Simulation summary

[HSE06 on r2SCAN geometries] amorphous In-Ga-Zn oxide (In:Ga:Zn = 4:2:3), Ga atom (bonded to 4 O; 3.98 Å from the defect) at an O vacancy with one H 3.7 Å away (charge -1; as H on metal; the missing O was bonded to 1 In, 1 Ga and 2 Zn; the metals nearest to the vacant site are Zn at 1.6 Å, In at 2.0 Å, In at 2.2 Å, Zn at 2.3 Å and Ga at 3.0 Å) (remark: such values missed their lab check; a learned potential made the glass; it may ionize in a larger cell; metals trap two of the electrons, and in HSE06 such forms are almost never as stable as charge +1): ⁷¹Ga QCC (C_Q) = -14.7 MHz